Computed values

The bound vacancy–carbon pair in Ru (P6₃/mmc) (vacancies in thermal equilibrium, CH₄ and H₂ partial pressures of 1 bar each, neglecting compound formation) was studied in RPBE on rescaled r2SCAN geometries (remark: not checked against measurements), where its log10 of the carbon solubility (atoms per host atom) at 100 °C equals -52.1, its log10 of the carbon solubility (atoms per host atom) at 400 °C equals -26.1 and its log10 of the carbon solubility (atoms per host atom) at 800 °C equals -13.9.
A Zn atom (bonded to 3 O; to 4 O without the defect; 1.78 Å from the defect) at an O vacancy (charge 0; the missing O was bonded to 4 Zn; nearest metals Zn at 1.5 Å, Zn at 1.8 Å, Zn at 1.9 Å, Zn at 2.8 Å and Zn at 3.3 Å) in amorphous InGaZnO_x (In/Ga/Zn molar ratio 1/1/4) was studied in HSE06 on r2SCAN geometries (remark: such values missed their lab check; a learned potential made the glass; the sign means little, as η is near 1), where its C_Q(⁶⁷Zn) equals -14.2 MHz.
The reaction MoCl5 → MoCl4* + Cl* at a full inhibitor layer of trimethoxy(propyl)silane (bound by Si(nPr)(OMe)3 → SiC5H13O2* + CH2O* + ½ H2; 2.0 per nm²) on clean tungsten (110) surface (1.48 nm² of surface per supercell) was studied in r2SCAN+rVV10 (remark: not checked against measurements; an unconfirmed saddle; the reference layer relaxed to a lower form), where its ΔE‡ relative to the separated reactants equals -1.84 eV, its reaction barrier from the adsorbed state equals 0.72 eV and its transition-state energy difference between the inhibited and uninhibited surfaces (inhibited − uninhibited, each at its best site) equals 4.92 eV.
Within scalar-relativistic r2SCAN, the isolated neutral Tl–Tl diatomic system (spin-polarized (unrestricted), lowest state found) is found to have a spin-squared expectation value ⟨S²⟩ at 0.45 Å of 0.00, a spin-squared expectation value ⟨S²⟩ at 0.5 Å of 0.00, a spin-squared expectation value ⟨S²⟩ at 0.6 Å of 3.01, a spin-squared expectation value ⟨S²⟩ at 0.7 Å of 0.00, a spin-squared expectation value ⟨S²⟩ at 0.8 Å of 0.00 and a spin-squared expectation value ⟨S²⟩ at 0.9 Å of 0.00.